Calculations on Cu2HfI6 (11-1) (P-1, No. 2) with r²SCAN+rVV10 yield a surface energy of 0.11 J/m2.
Calculations on CaY2Se4 (213) (I-42d, No. 122) with r²SCAN+rVV10 (remark: perhaps lowered by a distortion) yield a surface energy of 0.80 J/m2.
Calculations on the (211) surface of MoZn12 (Im-3) with r2SCAN meta-GGA yield a surface energy of 0.96 J/m2.
Calculations on Al8As6S3 (100) (Cmc21, No. 36) with r²SCAN+rVV10 yield a surface energy of 0.85 J/m2.
With r²SCAN+rVV10, we obtain for KLiAgSbS4 (10-11) (P31, No. 144) a surface energy of 0.40 J/m2.
Calculations on Sm3BCN4 (110) (Imm2, No. 44) with r2SCAN meta-GGA yield a surface energy of 1.56 J/m2.
With r²SCAN+rVV10, we obtain for Pb2PdSn3O12 (010) (Cmmm, No. 65) a surface energy of 1.26 J/m2.
Calculations on Be2BPN4 (123) (I-4, No. 82) with r2SCAN meta-GGA (remark: may be polar) yield a surface energy of 2.96 J/m2.
Calculations on PdPt2Ag12Au21 (101) (Pmmm, No. 47) with RPBE yield a surface energy of 0.75 J/m2.
With r2SCAN meta-GGA, we obtain for TaNb4S4 (01-12) (R3m, No. 160) a surface energy of 1.34 J/m2.
Calculations on the (001) surface of La2NiCu2 (C2/m) (no spin) with r2SCAN meta-GGA yield a surface energy of 0.85 J/m2.
With r2SCAN meta-GGA, we obtain for Ca3Ga2Te2O12 (001) (I-42d, No. 122) (remark: may be polar) a surface energy of 1.19 J/m2.